Computed values

Within PW6B95-D3(BJ)//ωB97X-D3(BJ), the gas-phase oxidative addition Ir(CH2CHCH2)(CO)2 + SiH2Cl2 → Ir(CH2CHCH2)(SiH2Cl)Cl(CO)2 (remark: the same calculation in ωB97M-V missed its lab check on activation energies) is found to have an activation enthalpy at 298 K relative to the separated reactants on the singlet surface of 60.9 kJ/mol.
Within PBE0-D3(BJ), the gas-phase reaction P(iPr)3 → PH(iPr)2 + propene (remark: not checked against measurements) is found to have a Δ‡H at 298 K (one step) of 280.2 kJ/mol and a Δ‡S (one step, 298 K, 1 bar) of 4 J/(mol K).
the gas-phase reaction AlH3 + NH3 → AlH2(NH2) + H2 was studied in ωB97M(2)//PBE0-D3(BJ) (remark: not checked against measurements; the barrier from the reactants' complex may be much higher), where its single-step enthalpy of the transition state relative to separated reactants at 298 K equals 7.2 kJ/mol.
the gas-phase reaction Al(CH3CH(CH2)CH3)2(CH2CHCH2) → Al(CH3CH(CH2)CH3)(CH2CHCH2)(CH3) + CH3CHCH2 was studied in ωB97M-V//PBE0-D3(BJ) (remark: this method missed its lab check on main-group barriers; a bond opens before this saddle, over an unknown barrier), where its one-step enthalpy of activation, 298 K equals 150.2 kJ/mol.
Within PBE0-D3(BJ), the gas-phase reaction La(iPr-fmd)3 + H2O → La(OH)(iPr-fmd)2 + HiPr-fmd (iPr-fmd: N,N'-diisopropylformamidinato) (remark: not checked against measurements; the saddle lies below the separated products; the reactants first form a complex; the barrier from the reactants' complex may be much higher) is found to have a single-step enthalpy of the transition state relative to separated reactants at 298 K of -59.6 kJ/mol and an entropy of the transition state relative to the separated reactants at 298 K and 1 bar, single step of -161 J/(mol K).
the gas-phase reaction Al(CH3CH(CH2)CH3)2(N(CH3)2) → Al(CH3CH(CH2)CH2)(CH3CH(CH2)CH3) + HN(CH3)2 was studied in ωB97M(2)//PBE0-D3(BJ) (remark: the same calculation in ωB97M-V missed its lab check on main-group barriers; the saddle lies below the separated products), where its one-step enthalpy of activation, 298 K equals 169.0 kJ/mol.
the formation of TaBr₄ and CH₃Br from TaBr₅ and CH₃ via gas-phase abstraction was studied in PBE0-D3(BJ)//ωB97X-D3(BJ) (remark: the same calculation in ωB97M-V missed its lab check on activation energies; strong spin-orbit coupling is left out), where its enthalpy of the doublet transition state relative to the separated reactants at 298 K equals 10.4 kJ/mol.
Within ωB97M-V//ωB97X-D3(BJ), the gas-phase ligand exchange Si(CH3)3(N(CH3)2) + Zn(C2H5)2 → Si(CH2CH3)(CH3)3 + Zn(N(CH3)2)(C2H5) (remark: not checked against measurements) is found to have an activation enthalpy at 298 K relative to the separated reactants on the singlet surface of 121.6 kJ/mol.
the gas-phase reaction HfCp2(OtBu)2 → HfCp2(OH)(OtBu) + Me2C=CH2 was studied in r²SCAN-D4//PBE0-D3(BJ) (remark: not checked against measurements), where its Δ‡H at 298 K (one step) equals 225.7 kJ/mol.
Within PBE0-D3(BJ)//ωB97X-D3(BJ), the gas-phase abstraction Ir(EtCp)(cod) + H → Ir(cyclo[C(CH2CH2)CHCHCHCH])(cod) + H2 (cod: 1,5-cyclooctadiene) (remark: the same calculation in ωB97M-V missed its lab check on activation energies) is found to have an enthalpy of the doublet transition state relative to the separated reactants at 298 K of 24.6 kJ/mol.
Within CCSD(T)//PBE0-D3(BJ), the gas-phase reaction AlH2(SMe) → AlH + MeSH (remark: not checked against measurements) is found to have a Δ‡H at 298 K (one step) of 259.1 kJ/mol.
the gas-phase reaction SiCl3OCH3 → SiHCl3 + HCHO was studied in optB88-vdW//PBE0-D3(BJ) (remark: the same calculation in ωB97M-V missed its lab check on main-group barriers), where its one-step enthalpy of activation, 298 K equals 312.5 kJ/mol.
Within CCSD(T)//PBE0-D3(BJ), the gas-phase reaction Co(MeCp)(CO)2 + NH3 → Co(NH2)(CO)2 + MeCpH (remark: not checked against measurements; the saddle lies below the separated products; a large T1 diagnostic; the products need a change of spin; the barrier from the reactants' complex may be much higher) is found to have a single-step enthalpy of the transition state relative to separated reactants at 298 K of 196.7 kJ/mol.
Within PBE0-D3(BJ), the gas-phase reaction Hf(MeCp)2Me(OMe) + NH3 → Hf(MeCp)Me(NH2)(OMe) + MeCpH (remark: not checked against measurements; the barrier from the reactants' complex may be much higher) is found to have a single-step enthalpy of the transition state relative to separated reactants at 298 K of 118.3 kJ/mol and an entropy of the transition state relative to the separated reactants at 298 K and 1 bar, single step of -145 J/(mol K).
Within PBE0-D3(BJ)//ωB97X-D3(BJ), the gas-phase ligand exchange Pt(CH3)2(cod) + SiH2Cl2 → Pt(CH3)(cod)Cl + SiH2ClCH3 (cod: 1,5-cyclooctadiene) (remark: not checked against measurements; part of the path wasn't followed, so the barrier may be higher) is found to have an activation enthalpy at 298 K relative to the separated reactants on the singlet surface of 106.6 kJ/mol.
Within CCSD(T)//ωB97X-D3(BJ), the gas-phase abstraction SiH4 + O → SiH3 + OH (remark: the same calculation in ωB97M-V missed its lab check on activation energies; a structure keeps a stray imaginary mode) is found to have an activation enthalpy ΔH‡ at 298 K for the triplet pathway from isolated reactants of 17.2 kJ/mol.
Within ωB97M-V//PBE0-D3(BJ), the gas-phase reaction Rh(Me-amd)(cod) + NH3 → Rh(NH2)(cod) + HMe-amd (Me-amd: N,N'-dimethylacetamidinato, cod: 1,5-cyclooctadiene) (remark: not checked against measurements; the saddle lies below the separated products; the reactants first form a complex; the barrier from the reactants' complex may be much higher) is found to have a single-step enthalpy of the transition state relative to separated reactants at 298 K of -1.0 kJ/mol, a one-step Gibbs free energy barrier at 298 K and 1 bar relative to the separated reactants of 50 kJ/mol, a one-step Gibbs free energy barrier at 500 K and 1 bar relative to the separated reactants of 84 kJ/mol and a one-step Gibbs free energy barrier at 700 K and 1 bar relative to the separated reactants of 118 kJ/mol.
Within PBE0-D3(BJ)//ωB97X-D3(BJ) (ωB97X-V for some structures), the gas-phase protolysis Ru(C2H5)Cp(CO)2 + HCOOH → Ru(C2H5)(HCOO)(CO)2 + CpH (remark: the same calculation in ωB97M-V missed its lab check on activation energies) is found to have an activation enthalpy at 298 K relative to the separated reactants on the singlet surface of 117.1 kJ/mol.
Within ωB97M-V//PBE0-D3(BJ), the gas-phase reaction SiMeCl3 + NH3 → SiMeCl2(NH2) + HCl (remark: not checked against measurements; the barrier from the reactants' complex may be much higher) is found to have a single-step enthalpy of the transition state relative to separated reactants at 298 K of 55.6 kJ/mol, a one-step Gibbs free energy barrier at 298 K and 1 bar relative to the separated reactants of 98 kJ/mol, a one-step Gibbs free energy barrier at 500 K and 1 bar relative to the separated reactants of 129 kJ/mol and a one-step Gibbs free energy barrier at 700 K and 1 bar relative to the separated reactants of 159 kJ/mol.
Within CCSD(T)//PBE0-D3(BJ), the gas-phase reaction Lu(NEtMe)3 → LuH(NEtMe)2 + MeN=CHMe (remark: not checked against measurements; the saddle lies below the separated products) is found to have a Δ‡H at 298 K (one step) of 84.3 kJ/mol.
Within r²SCAN-D4//ωB97X-D3(BJ), the gas-phase silylation Si(CH3)3(N(CH3)2) + SiH4 → CH3Si(CH3)2SiH3 + HN(CH3)2 (remark: not checked against measurements) is found to have an activation enthalpy at 298 K relative to the separated reactants on the singlet surface of 180.6 kJ/mol.
the gas-phase reaction RhF3 + H2 → RhHF2 + HF was studied in r²SCAN-D4//PBE0-D3(BJ) (remark: not checked against measurements; oxidative addition wasn't searched), where its single-step enthalpy of the transition state relative to separated reactants at 298 K equals 20.4 kJ/mol.
the gas-phase reaction HfCl3(NEtMe) → HfCl3(NHMe) + C2H4 was studied in r²SCAN-D4//PBE0-D3(BJ) (remark: not checked against measurements), where its Δ‡H at 298 K (one step) equals 307.4 kJ/mol.
the gas-phase reaction SiH3Ph → SiH2 + C6H6 was studied in ωB97M-V//PBE0-D3(BJ) (remark: not checked against measurements), where its Δ‡H at 298 K (one step) equals 279.3 kJ/mol, its one-step free-energy barrier, ΔG‡, at T = 298 K and p = 1 bar equals 278 kJ/mol, its one-step free-energy barrier, ΔG‡, at T = 500 K and p = 1 bar equals 276 kJ/mol and its one-step free-energy barrier, ΔG‡, at T = 700 K and p = 1 bar equals 273 kJ/mol.